DFT results

Calculations on a Mn_{Cu} center in Sr2Cu (space group I4/mcm, tetragonal) (substitution level 1/8) with DFT (LDA) yield an electronic density of states near the Fermi level (within about 0.4 eV) of 0.881 states/eV per atom, a spin polarisation in the vicinity of the Fermi level of -11.58 %, a cell spin magnetic moment of 3.717 μ_B and a highest spin moment of any atom of 3.784 μ_B.
With hybrid DFT (HSE06), we obtain for a neutral V_{La} center (12-fold site) in La2Pd5Si2 (space group P4/mmm, tetragonal) (36-atom supercell) an electronic density of states near the Fermi level (within about 0.4 eV) of 0.430 states/eV per atom.
With DFT (r2SCAN), we obtain for In substituting for Mn in La2CoMnO6 (space group R-3) (1 in 4) an electronic density of states near the Fermi level (within about 0.4 eV) of 0.191 states/eV per atom, a spin polarisation in the vicinity of the Fermi level of -82.61 %, a cell spin magnetic moment of 22 μ_B and a highest spin moment of any atom of 2.811 μ_B.
Calculations on Ge substituting for Al (site 3 of 5) in InAl5N4P2 (space group Cm) (1 in 15) with BEEF-vdW yield an electronic density of states near the Fermi level (within about 0.4 eV) of 0.062 states/eV per atom.
With DFT (r2SCAN), we obtain for a Ta_{Sc} center in ScAu2Zn (space group Fm-3m, cubic) (substitution level 1/8) an electronic density of states near the Fermi level (within about 0.4 eV) of 0.443 states/eV per atom.
Calculations on a neutral v_{V} center in VNi6Si (space group P4/mmm, tetragonal) (32-atom supercell) with DFT (r2SCAN) yield an electronic density of states near the Fermi level (within about 0.4 eV) of 0.761 states/eV per atom.
With optB86b-vdW, we obtain for a Ge_{Si} center in FeAl3Si2 (space group Pbcn, orthorhombic) (substitution level 1/8) an electronic density of states near the Fermi level (within about 0.4 eV) of 0.260 states/eV per atom.
Calculations on Ba3FeRuZnO9 (space group P3m1, trigonal) with DFT (r2SCAN) (remark: not the ground state) yield an electronic density of states near the Fermi level (within about 0.4 eV) of 0.276 states/eV per atom, a spin polarisation in the vicinity of the Fermi level of 91.98 %, a highest spin moment of any atom of 2.824 μ_B and a mixing energy relative to Ba3Ru2ZnO9 and Ba3Fe2ZnO9 in the P-3m1 structure of -32.98 meV atom⁻¹.
Calculations on a neutral V_{Ag} center (5-fold site) in La2Ag3InAl4 (space group P-4m2, tetragonal) (30-atom supercell) with DFT-PBEsol yield an electronic density of states near the Fermi level (within about 0.4 eV) of 0.515 states/eV per atom.
Calculations on a neutral Ar_{i} center in Sr2Ag3GaAl4 (space group P-4m2, tetragonal) (30-atom supercell) with r2SCAN+SOC yield an electronic density of states near the Fermi level (within about 0.4 eV) of 0.387 states/eV per atom.
Calculations on PtSnTa2Se8 (space group P3m1, trigonal) with HSEsol yield an electronic density of states near the Fermi level (within about 0.4 eV) of 0.249 states/eV per atom.
With DFT-PBEsol, we obtain for a Bi_{Pt} center in moncheite (platinum ditelluride) (substitution level 1/9) (remark: doubtful: it relaxed to a cell whose proportions differ from the given one's by over 8%) an electronic density of states near the Fermi level (within about 0.4 eV) of 0.406 states/eV per atom.
Calculations on a Bi_{Sn} center (site 1 of 3) in Ca2IrPd3Sn4 (space group P-4m2, tetragonal) (substitution level 1/16) with DFT (r2SCAN) yield an electronic density of states near the Fermi level (within about 0.4 eV) of 0.448 states/eV per atom.
Calculations on a neutral Al vacancy (3-fold site) in Ba4SrGaAl5 (space group P-6m2) (33-atom cell) with r2SCAN+D4 yield an electronic density of states near the Fermi level (within about 0.4 eV) of 0.623 states/eV per atom.
Calculations on a Pd_{Fe} center (next to 8 Fe) in gupeiite (triiron silicide) (4.17% Pd doping) with hybrid DFT (HSE06) yield an electronic density of states near the Fermi level (within about 0.4 eV) of 0.440 states/eV per atom, a spin polarisation in the vicinity of the Fermi level of -46.41 %, a cell spin magnetic moment of 57.94 μ_B and a highest spin moment of any atom of 2.839 μ_B.
With BEEF-vdW, we obtain for Zr substituting for V (next to 8 V) in V7Co (space group Im-3m) (1 in 28) an electronic density of states near the Fermi level (within about 0.4 eV) of 1.373 states/eV per atom.
Calculations on a Pt_{Ag} center (next to 12 Ag) in Ag2Al (space group P4/nmm, tetragonal) (substitution level 1/16) with DFT (LDA) (remark: doubtful) yield an electronic density of states near the Fermi level (within about 0.4 eV) of 0.371 states/eV per atom.
Calculations on Cd substituting for Ga (site 2 of 4) in In4Ga4N7As (space group Pm) (12.5% Cd) with BEEF-vdW yield an electronic density of states near the Fermi level (within about 0.4 eV) of 0.043 states/eV per atom.
Calculations on Hf7TiC8 (space group C2/m, monoclinic) with BEEF-vdW yield an electronic density of states near the Fermi level (within about 0.4 eV) of 0.146 states/eV per atom.
Calculations on MgZrZnSn (space group P-1, triclinic) with hybrid DFT (HSE06) yield an electronic density of states near the Fermi level (within about 0.4 eV) of 0.294 states/eV per atom.
With SOGGA, we obtain for Ba2Au4AgZn3 (space group C222, orthorhombic) an electronic density of states near the Fermi level (within about 0.4 eV) of 0.413 states/eV per atom.
Calculations on a neutral V_{Au} center in Hf5Fe2Au (space group I4/mcm, tetragonal) (32-atom supercell) with LAK yield an electronic density of states near the Fermi level (within about 0.4 eV) of 0.778 states/eV per atom.
With r2SCAN+D3(BJ), we obtain for a neutral V_{Se} center (site 4 of 4) in Hf2ZrSnSe8 (space group P2/m, monoclinic) (24-atom supercell) an electronic density of states near the Fermi level (within about 0.4 eV) of 0.267 states/eV per atom.
With r2SCAN-L, we obtain for PdPt3P2Te6 (space group C2/m) an electronic density of states near the Fermi level (within about 0.4 eV) of 0.372 states/eV per atom.